[DFT (r2SCAN)] Ga_(Ge,Si) at the NiSi0.5Ge0.5(010)/Si0.5Ge0.5(001) interface, at a coverage of 1.62 × 10¹⁴ atoms cm⁻² (remark: an idealized interface; this method failed its lab check): ΔE_seg (Si0.5Ge0.5 bulk → interface) = -0.85 eV, ΔE_seg (NiSi0.5Ge0.5 bulk → interface) = -0.02 eV, ΔE for solute transfer (bulk Si0.5Ge0.5 → bulk NiSi0.5Ge0.5) = -0.84 eV
[hybrid DFT (HSE06)] AlN/GaN(0001) heterostructure with an interfacial N atom replaced by P, at a coverage of 2.85 × 10¹⁴ atoms cm⁻²: ΔE_seg (GaN bulk → interface) = 0.00 eV, ΔE_seg (AlN bulk → interface) = -1.36 eV, ΔE for solute transfer (bulk GaN → bulk AlN) = 1.36 eV
[DFT (r2SCAN)] Co impurity at the Ni site of the NiGe(101)/Ge(111) heterointerface, at a coverage of 1.79 × 10¹⁴ atoms cm⁻² (remark: an idealized interface; this method failed its lab check): ΔE_seg (NiGe bulk → interface) = -0.16 eV, change in n-type Schottky barrier height (doped − undoped) = 0.01 eV
[DFT (r2SCAN)] Pt dopant on the interfacial Ni site of the NiSi2(001)/Si(001) contact, at a coverage of 0.84 × 10¹⁴ atoms cm⁻² (remark: an idealized interface; this method failed its lab check): ΔE_seg (NiSi2 bulk → interface) = -0.11 eV, change in n-type Schottky barrier height (doped − undoped) = -0.03 eV